DFT results

Calculations on the 14 O atoms (those within 4 Å of the defect) at an O vacancy holding one H (charge -1; as H on metal; the missing O was bonded to 2 In and 2 Zn; nearest metals In at 1.7 Å, Zn at 1.9 Å, In at 2.1 Å, Zn at 2.4 Å and Ga at 3.4 Å) in amorphous phase of InGaZnO$_4$ (3 K/ps quench) with r2SCAN meta-GGA (remark: not checked against measurements; a learned potential made the glass; it may ionize in a larger cell; metals trap two of the electrons, and in HSE06 such forms are almost never as stable as charge +1; without the cell's charged background, about 0.2 eV higher per unit of positive charge) yield a mean initial-state O 1s binding-energy shift (relative to the same atoms without the defect) of -0.02 eV. With r2SCAN meta-GGA, we obtain for the 10 O atoms (those within 4 Å of the defect) at an O vacancy (charge +2; the missing O was bonded to 4 In; nearest metals In at 2.1 Å, In at 2.3 Å, In at 2.5 Å, In at 2.6 Å and In at 3.3 Å) in amorphous In-Zn-O with In:Zn = 2:1 (remark: not checked against measurements; a learned potential made the glass; without the cell's charged background, about 0.2 eV higher per unit of positive charge) a mean initial-state O 1s binding-energy shift (relative to the same atoms without the defect) of 0.36 eV. With r2SCAN meta-GGA, we obtain for the 17 O atoms (those within 4 Å of the defect) at an O vacancy with one H 2.4 Å away (charge -1; as H on metal; the missing O was bonded to 1 In and 2 Ga; the metals nearest to the vacant site are Ga at 1.3 Å, In at 1.9 Å, Ga at 2.2 Å, Ga at 3.6 Å and In at 3.6 Å) in amorphous In-Ga-O with In:Ga = 1:1 (remark: not checked against measurements; a learned potential made the glass; metals trap two of the electrons, and in HSE06 such forms are almost never as stable as charge +1; without the cell's charged background, about 0.2 eV higher per unit of positive charge) a mean initial-state O 1s binding-energy shift (relative to the same atoms without the defect) of -0.08 eV. Calculations on the 13 O atoms (those within 4 Å of the defect) at an O vacancy (charge +2; the missing O was bonded to 2 Ga and 1 Zn; nearest metals Zn at 2.6 Å, Zn at 3.0 Å, Ga at 3.1 Å, Ga at 3.2 Å and Ga at 3.6 Å) in amorphous Ga-Zn oxide (Ga:Zn = 2:1) with r2SCAN meta-GGA (remark: not checked against measurements; a learned potential made the glass; without the cell's charged background, about 0.2 eV higher per unit of positive charge) yield a mean initial-state O 1s binding-energy shift (relative to the same atoms without the defect) of 0.21 eV.